Mn4ZnO8 in C2/m, #12 was studied in RPBE (remark: doubtful: it includes the strain energy of another functional's geometry), where its formation energy per atom equals -1.41 eV atom⁻¹.